Calculated properties

M'-type erbium orthotantalate by r²SCAN → mean Bader charge (Er) 2.27 e, mean Bader charge (Ta) 2.98 e, mean Bader charge (O) -1.31 e
Ba2Ag2ZnO2Se2 (No. 64) by r²SCAN → mean Bader charge (Ag) 0.25 e, mean Bader charge (Ba) 1.50 e, mean Bader charge (Zn) 1.15 e, mean Bader charge (O) -1.35 e, mean Bader charge (Se) -0.97 e
C21H28N2O6 (P1) by r2SCAN+rVV10 → mean Bader charge (C) 0.33 e, mean Bader charge (H) 0.09 e, mean Bader charge (O) -1.15 e, mean Bader charge (N) -1.32 e
Yb4Ru7Sb6 (No. 229) by r²SCAN → mean Bader charge (Yb) 1.48 e, mean Bader charge (Ru) -0.59 e, mean Bader charge (Sb) -0.30 e
AuZr4N3 (No. 194) by r²SCAN → mean Bader charge (Au) -1.46 e, mean Bader charge (Zr) 1.84 e, mean Bader charge (N) -1.97 e
HfMn2 (No. 194) by r²SCAN → mean Bader charge (Hf) 1.14 e, mean Bader charge (Mn) -0.57 e
Ca11(CN2)2N6 (No. 136) by r²SCAN → mean Bader charge (Ca) 1.43 e, mean Bader charge (C) 1.59 e, mean Bader charge (N) -1.89 e
KGdPdO3 (No. 12) by r²SCAN → mean Bader charge (K) 0.82 e, mean Bader charge (Gd) 2.12 e, mean Bader charge (Pd) 0.76 e, mean Bader charge (O) -1.23 e
Ti2CrPd9 (P4/mmm) by r²SCAN → mean Bader charge (Ti) 1.59 e, mean Bader charge (Cr) 0.97 e, mean Bader charge (Pd) -0.46 e
Ta2NiIr (No. 139) by r²SCAN → mean Bader charge (Ta) 1.06 e, mean Bader charge (Ni) -0.51 e, mean Bader charge (Ir) -1.62 e
Cs2CdI3Cl (No. 71) by r2SCAN+rVV10 → mean Bader charge (Cs) 0.83 e, mean Bader charge (Cd) 1.02 e, mean Bader charge (I) -0.65 e, mean Bader charge (Cl) -0.73 e
TiPd7Cu4 (No. 164) by r²SCAN → mean Bader charge (Ti) 1.60 e, mean Bader charge (Pd) -0.34 e, mean Bader charge (Cu) 0.20 e
Ge3Ir2Te3 (No. 148) by r²SCAN → mean Bader charge (Ge) 0.51 e, mean Bader charge (Ir) -0.63 e, mean Bader charge (Te) -0.09 e
La2RhPdAs2O2 (P-4m2) by r²SCAN → mean Bader charge (La) 2.01 e, mean Bader charge (Rh) -0.29 e, mean Bader charge (Pd) -0.27 e, mean Bader charge (As) -0.37 e, mean Bader charge (O) -1.36 e
Ba2Cu2VF12 (P-1) by r2SCAN+U → mean Bader charge (Ba) 1.77 e, mean Bader charge (Cu) 1.43 e, mean Bader charge (V) 2.45 e, mean Bader charge (F) -0.74 e
KPbAsCl6 (No. 149) by r2SCAN+rVV10 → mean Bader charge (K) 0.87 e, mean Bader charge (Pb) 1.34 e, mean Bader charge (As) 1.38 e, mean Bader charge (Cl) -0.60 e
Sr3PdGa3Ge2 (No. 189) by r²SCAN → mean Bader charge (Sr) 1.32 e, mean Bader charge (Pd) -0.98 e, mean Bader charge (Ga) -0.15 e, mean Bader charge (Ge) -1.26 e
Ag15AuIn4 (No. 123) by r²SCAN → mean Bader charge (Ag) -0.09 e, mean Bader charge (Au) -0.38 e, mean Bader charge (In) 0.44 e
AcFeO3 (No. 74) by r2SCAN+U → mean Bader charge (Fe) 1.88 e, mean Bader charge (Ac) 2.28 e, mean Bader charge (O) -1.39 e
Sr2MoO4 (No. 61) by r2SCAN+U → mean Bader charge (Sr) 1.60 e, mean Bader charge (Mo) 2.31 e, mean Bader charge (O) -1.38 e
Nb4Cr2Al3C3 (No. 15) by r²SCAN → mean Bader charge (Nb) 1.10 e, mean Bader charge (Cr) 0.66 e, mean Bader charge (Al) -0.16 e, mean Bader charge (C) -1.74 e
V3FeRu4 (No. 166) by r²SCAN → mean Bader charge (V) 1.15 e, mean Bader charge (Fe) 0.44 e, mean Bader charge (Ru) -0.97 e
Pd2PtIn (No. 59) by r²SCAN → mean Bader charge (Pd) -0.19 e, mean Bader charge (Pt) -0.54 e, mean Bader charge (In) 0.93 e
SrAg3In6 (No. 11) by r²SCAN → mean Bader charge (Sr) 1.34 e, mean Bader charge (Ag) -0.49 e, mean Bader charge (In) 0.02 e
Cu2TiV3(PO4)6 (No. 1) by r2SCAN+U → mean Bader charge (Cu) 1.14 e, mean Bader charge (Ti) 2.49 e, mean Bader charge (V) 2.25 e, mean Bader charge (P) 3.91 e, mean Bader charge (O) -1.46 e
KPt6AgB2 (P6/mmm) by r²SCAN → mean Bader charge (K) 0.70 e, mean Bader charge (Pt) -0.32 e, mean Bader charge (Ag) 0.34 e, mean Bader charge (B) 0.45 e
YCd3 (No. 63) by r²SCAN → mean Bader charge (Y) 1.55 e, mean Bader charge (Cd) -0.52 e
V4Mo3Pt (No. 123) by r²SCAN → mean Bader charge (V) 0.84 e, mean Bader charge (Mo) -0.49 e, mean Bader charge (Pt) -1.87 e
GaIrO4 (No. 14) by r²SCAN → mean Bader charge (Ga) 2.03 e, mean Bader charge (Ir) 2.09 e, mean Bader charge (O) -1.03 e
YTaC2 (No. 62) by r²SCAN → mean Bader charge (Y) 1.86 e, mean Bader charge (Ta) 1.95 e, mean Bader charge (C) -1.90 e
VRh5Ga4 (No. 65) by r²SCAN → mean Bader charge (V) 1.16 e, mean Bader charge (Rh) -0.76 e, mean Bader charge (Ga) 0.66 e
Hf4VZn3 (No. 123) by r²SCAN → mean Bader charge (Hf) 0.94 e, mean Bader charge (V) -0.49 e, mean Bader charge (Zn) -1.09 e